DFT results

PBEsol on r2SCAN geometries predicts that Sb diffusion by exchange with a vacancy in tungsten semicarbide in #162 (on W's site, paired with a vacancy of W) (remark: not checked against measurements; the host rearranges differently round the pair and the lone vacancy) has a vacancy–solute binding energy, positive for attraction of 1.84 eV.